Tl2AgF8 (space group C2/m) by DFT-r2SCAN -> largest magnetic moment from the spin density integrated over an atomic sphere 0.55 μB
Na3CeAc2Se6 (space group C2/m) by r²SCAN+rVV10 -> average electron effective mass 23.00 m_e